Calculated properties

When Hf3Pt on amorphous ZrO2 is calculated with r²SCAN with HSE06 band edges (remark: a learned potential made the glass; doubtful), the p-type barrier height is 4.24 eV.